Calculated properties

Task: estimate the GGA-PBEsol result for S-site Bi (site 2 of 3) in monoclinic gallium sesquisulfide [Cc] (sublattice concentration 1/18) (remark: doubtful).
Answer: substitution energy 1.98 eV

Task: estimate the r2SCAN meta-GGA result for P substituting for S in MgCd2HgS4 [I-42m] (1 in 16).
Answer: substitution energy 2.58 eV

Q: What does GGA-PBEsol give for Se-site As in Hg3Se2Cl2 [I2_13] (sublattice concentration 1/8)?
A: The substitution energy is 1.45 eV.

Q: What does GGA-PBEsol give for Mg-site Se (site 2 of 2) in magnesium orthovanadate (Mg3V2O8) [Cmce] (sublattice concentration 1/6)?
A: The substitution energy is 7.07 eV.

Q: What does GGA-PBEsol give for Zr substituting for Ti in TiNbCo5Al [P4/mmm] (1 in 4)?
A: The substitution energy is 0.89 eV.

Q: What does GGA-PBEsol give for Ba substituting for Cs in Cs2ThCl6 [Fm-3m] (1 in 8)?
A: The substitution energy is 1.15 eV.

Task: estimate the HSE06 hybrid DFT result for Yb-site Sr in YbOs2 [P6_3/mmc] (sublattice concentration 1/12) (remark: doubtful: the cell isn't fully relaxed).
Answer: substitution energy 1.29 eV

Task: estimate the r2SCAN meta-GGA result for P-site Sn (site 6 of 7) in ordered In0.625Al0.375P0.875As0.125 [R3m] (sublattice concentration 1/28).
Answer: substitution energy 1.98 eV

Q: What does DFT-LDA give for Au-site Pd in Ca2AuAg [Fm-3m] (sublattice concentration 1/8) (remark: doubtful: it includes the strain energy of another functional's geometry)?
A: The substitution energy is 0.37 eV.

Q: What does r2SCAN+D3(BJ)-ATM give for Sb-site Se (site 3 of 5) in In2Ga4AsSb5 [P3m1] (sublattice concentration 1/15) (remark: doubtful)?
A: The substitution energy is -0.60 eV.

Task: estimate the MACE-MPA-0+D3(BJ) (machine-learned potential) result for Ga-site Ru (site 2 of 3) in ordered In0.625Ga0.375P0.625Sb0.375 [P1] (sublattice concentration 1/6).
Answer: substitution energy 1.16 eV

Task: estimate the r2SCAN meta-GGA result for Te-site Se in stannite-type Cu2CdSiTe4 (sublattice concentration 1/16).
Answer: substitution energy -0.35 eV

Task: estimate the HSE06 hybrid DFT result for Si substituting for Ga (10-fold site) in La3Ga3Al8 [Immm] (1 in 9).
Answer: substitution energy 0.54 eV

Task: estimate the DFT-LDA result for Zn substituting for Cd in CdHgS2 [I-42d] (1 in 8) (remark: doubtful: it includes the strain energy of another functional's geometry).
Answer: substitution energy -0.35 eV

Task: estimate the HSE06 hybrid DFT result for Al-site Mg (next to 4 P) in ordered Ga0.6Al0.4P0.8Sb0.2 [Cm] (sublattice concentration 1/6) (remark: doubtful: it includes the strain energy of another functional's geometry).
Answer: substitution energy 0.70 eV

Q: What does r2SCAN meta-GGA give for Mn-site Sc in MnGaGe [P4/nmm] (sublattice concentration 1/8) (remark: doubtful: it includes the strain energy of another functional's geometry)?
A: The substitution energy is -0.65 eV.